First-principles data

r2SCAN+rVV10 run on triclinic NbSeSI2 [P-1], ultrathin sheet, 1 layer finished: ionization energy = 5.5 eV
DFT (PBEsol) run on chalcopyrite copper gallium telluride, Cr_Ga, 1 in 10 finished: substitution energy = 1.5 eV
SevenNet-l3i5 (machine-learned potential) run on orthorhombic Bi2CdCa2 [Cmc2_1], Hg_Cd, 1 in 6 finished: substitution energy = 0.3 eV
AM05 run on RuRh2Co2 [P3m1], Au substituting for Co (next to 9 Co and 3 Rh), 8.33% Au finished: density of states within about 0.4 eV of the Fermi level = 1.268 states/eV per atom, spin polarisation near the Fermi level = -9.77 %, net spin moment of the cell = 18.07 μB, largest spin moment on one atom = 1.754 μB